[r2SCAN+rVV10] orthorhombic AlAs2K2Na (Ibam): largest phonon frequency in the Brillouin zone = 342 cm-1, phonon band centre = 157 cm-1, first-moment Debye temperature = 300 K, largest phonon DOS gap = 19 cm-1, E_ZPE = 29.1 meV/atom, c_v at 298 K = 0.508 J/(g K)
[r²SCAN] Heusler Cu2InZr (remark: without LO-TO splitting): maximum zone-center phonon frequency (no LO-TO splitting) = 192 cm-1
[r2SCAN+rVV10] rhombohedral CoO8Pt3 (R-3m), at 600 K: force from third-order IFCs as % of that from second-order IFCs at classical thermal displacements = 16, 4ph percentage of the scattering rate of heat-carrying modes = 8, coherences' conductivity κ_C as a percentage of total lattice thermal conductivity = 1
[HSE06+SOC] trigonal Lu2O2S (P-3m1), valence-band holes: peak τ-scaled power factor σS²/τ at room temperature = 10 ×10¹⁰ W/(m K² s), peak τ-scaled power factor σS²/τ at 600 K = 29 ×10¹⁰ W/(m K² s), peak τ-scaled power factor σS²/τ at 900 K = 45 ×10¹⁰ W/(m K² s)
[r²SCAN] triclinic CdGe2O5 (P-1), at 600 K: cutoff frequency for 50% of the phonon heat transport in 100 nm grains = 87 cm-1, cutoff frequency for 90% of the phonon heat transport in 100 nm grains = 385 cm-1
[r2SCAN+SOC] monoclinic GeNa2S3 (P21/c), n-type carriers: S (900 K, doping 1e+18 cm⁻³) = -716 μV/K, S (900 K, doping 1e+19 cm⁻³) = -518 μV/K, S (900 K, doping 1e+20 cm⁻³) = -323 μV/K, S (900 K, doping 1e+21 cm⁻³) = -137 μV/K
[r2SCAN+SOC] monoclinic BiCl4Ga (C2/c), n-type carriers: peak τ-scaled power factor σS²/τ at room temperature = 6.4 ×10¹⁰ W/(m K² s), peak τ-scaled power factor σS²/τ at 600 K = 9.5 ×10¹⁰ W/(m K² s), peak τ-scaled power factor σS²/τ at 900 K = 9.6 ×10¹⁰ W/(m K² s)
[r2SCAN+SOC] Hg3SeS2 (Cmc21), holes (remark: The undoped crystal's own electrons and holes change the coefficient by 10 μV/K or more up to 10¹⁹ per cm³ at 300 K, up to 10²⁰ at 600 K and up to 10²⁰ at 900 K, and the second set's often at heavier doping and lower temperature too. Those values, of which some even have their sign reversed, hang on the gap, and on giving electrons and holes the same relaxation time. r2SCAN can close a real gap. HSE06 gives these bands a gap of 0.23 eV): S (300 K, doping 1e+18 cm⁻³) = -50 μV/K, S (300 K, doping 1e+19 cm⁻³) = 70 μV/K, S (300 K, doping 1e+20 cm⁻³) = 154 μV/K, S (300 K, doping 1e+21 cm⁻³) = 52 μV/K
[r²SCAN] monoclinic Ag2B2S3Se (C2) (remark: signs depend on the cell's orientation): electronic EO coefficient r32^el = -1.47 pm/V, electronic EO coefficient r61^el = 0.81 pm/V, electronic EO coefficient r12^el = 0.86 pm/V, electronic EO coefficient r43^el = -1.57 pm/V, electronic EO coefficient r63^el = -0.73 pm/V, electronic EO coefficient r52^el = -0.66 pm/V
[r²SCAN] Ca2Si9B36C (Cm): rms displacement of B along the a axis at 298 K = 0.062 angstrom, root-mean-square displacement of boron atoms along b at 298 K = 0.062 angstrom, rms thermal displacement of B atoms parallel to c at 298 K = 0.061 angstrom, rms displacement of C along the a axis at 298 K = 0.055 angstrom, root-mean-square displacement of carbon atoms along b at 298 K = 0.060 angstrom, rms thermal displacement of C atoms parallel to c at 298 K = 0.056 angstrom
[HSE06+SOC] monoclinic Cd2O5U (C2/c), valence-band holes: S (900 K, doping 1e+18 cm⁻³) = 787 μV/K, S (900 K, doping 1e+19 cm⁻³) = 588 μV/K, S (900 K, doping 1e+20 cm⁻³) = 390 μV/K, S (900 K, doping 1e+21 cm⁻³) = 193 μV/K
[r²SCAN] orthorhombic O7RuY3 (C2221): net spin moment = 0.00 μB/atom